{"compound": "Pd3In", "space_group": "Pm-3m", "system": "r2SCAN structure", "method": "r²SCAN + Boltzmann transport with a constant mean free path", "remark": "this method missed its lab check; the mean Hall coefficient's sign depends on the scattering that is assumed", "295 K ordinary Hall coeff. (low field, − for electrons, + for holes) [×10⁻¹⁰ m³/C]": 0.713}